HfTiN2S (I4mm) by PBEsol+DMFT → largest paramagnetic-state d-shell local moment at long times 0.000 μB, maximum equal-time d-shell moment 1.329 μB
CoGa$_{2}$ (#123) by PBEsol+DMFT → largest paramagnetic-state d-shell local moment at long times 0.129 μB, maximum equal-time d-shell moment 1.367 μB, QP mass enhancement 1.251
BaRh$_{2}$Sn (#166), -1.5% axial strain in the [0001] direction by PBEsol+DMFT → largest paramagnetic-state d-shell local moment at long times 0.083 μB, maximum equal-time d-shell moment 1.102 μB, QP mass enhancement 1.153
δ-Al3Ni2 (P-3m1) by PBEsol+DMFT → largest paramagnetic-state d-shell local moment at long times 0.023 μB, maximum equal-time d-shell moment 0.938 μB, QP mass enhancement 1.101
CuFePd$_{2}$ (#69) by PBEsol+DMFT → largest paramagnetic-state d-shell local moment at long times 2.905 μB, maximum equal-time d-shell moment 3.014 μB
L12 InNi$_{3}$, +1% axial strain in the [110] direction by PBEsol+DMFT → largest paramagnetic-state d-shell local moment at long times 0.207 μB, maximum equal-time d-shell moment 1.002 μB, QP mass enhancement 1.910
Bi$_{2}$CaMn$_{2}$ (#164) by PBEsol+DMFT (remark: not the ground state) → largest paramagnetic-state d-shell local moment at long times 4.026 μB, maximum equal-time d-shell moment 4.092 μB
Mo$_{5}$Nb (#65) by PBEsol+DMFT → largest paramagnetic-state d-shell local moment at long times 0.080 μB, maximum equal-time d-shell moment 1.760 μB, QP mass enhancement 1.096
HfSi$_{6}$TiV (#8) by PBEsol+DMFT → largest paramagnetic-state d-shell local moment at long times 0.200 μB, maximum equal-time d-shell moment 1.870 μB, QP mass enhancement 1.119
AgCaPd$_{2}$Pt$_{2}$ (#44) by PBEsol+DMFT → largest paramagnetic-state d-shell local moment at long times 0.035 μB, maximum equal-time d-shell moment 0.678 μB, QP mass enhancement 1.028
BaCaNb2O6 (Fm-3m), at 7.5 GPa by PBEsol+DMFT → largest paramagnetic-state d-shell local moment at long times 0.142 μB, maximum equal-time d-shell moment 1.483 μB, QP mass enhancement 1.199
Al$_{2}$BLaRu$_{2}$ (#123) by PBEsol+DMFT → largest paramagnetic-state d-shell local moment at long times 0.053 μB, maximum equal-time d-shell moment 1.441 μB, QP mass enhancement 1.065
Ag$_{3}$Ni$_{2}$Zr (#191) by PBEsol+DMFT → largest paramagnetic-state d-shell local moment at long times 0.090 μB, maximum equal-time d-shell moment 1.010 μB, QP mass enhancement 1.259
CaO$_{3}$Ti (#148), with the lattice vectors of CaZrO$_{3}$ by PBEsol+DMFT → largest paramagnetic-state d-shell local moment at long times 0.000 μB, maximum equal-time d-shell moment 1.163 μB
C$_{4}$Si$_{2}$TaTi (#156) by PBEsol+DMFT → largest paramagnetic-state d-shell local moment at long times 0.034 μB, maximum equal-time d-shell moment 1.459 μB, QP mass enhancement 1.017
Nb3ZrS5Te3 (P3m1) by PBEsol+DMFT → largest paramagnetic-state d-shell local moment at long times 0.269 μB, maximum equal-time d-shell moment 1.741 μB, QP mass enhancement 1.138
GaLiRh$_{2}$ (#225) by PBEsol+DMFT → largest paramagnetic-state d-shell local moment at long times 0.061 μB, maximum equal-time d-shell moment 1.144 μB, QP mass enhancement 1.146
CHf$_{2}$N$_{2}$Ti (#44) by PBEsol+DMFT → largest paramagnetic-state d-shell local moment at long times 0.091 μB, maximum equal-time d-shell moment 1.451 μB, QP mass enhancement 1.092
CoNbNi$_{3}$Rh (#160) by PBEsol+DMFT (remark: not the ground state) → largest paramagnetic-state d-shell local moment at long times 0.701 μB, maximum equal-time d-shell moment 1.749 μB, QP mass enhancement 1.698
FeNbO$_{4}$ (#22) by PBEsol+DMFT → largest paramagnetic-state d-shell local moment at long times 4.688 μB, maximum equal-time d-shell moment 4.718 μB
GeLaPd$_{2}$Si (#107), with the lattice vectors of LaCu$_{2}$GeSi by PBEsol+DMFT → largest paramagnetic-state d-shell local moment at long times 0.015 μB, maximum equal-time d-shell moment 0.756 μB, QP mass enhancement 1.014
Au$_{2}$CuMo (#99) by PBEsol+DMFT → largest paramagnetic-state d-shell local moment at long times 0.208 μB, maximum equal-time d-shell moment 1.810 μB, QP mass enhancement 1.115
FeInLa$_{2}$O$_{6}$ (#148), with the lattice vectors of La$_{2}$GaFeO$_{6}$ by PBEsol+DMFT → largest paramagnetic-state d-shell local moment at long times 4.637 μB, maximum equal-time d-shell moment 4.671 μB
C$_{2}$HfV$_{2}$ (#166) by PBEsol+DMFT → largest paramagnetic-state d-shell local moment at long times 0.116 μB, maximum equal-time d-shell moment 1.755 μB, QP mass enhancement 1.190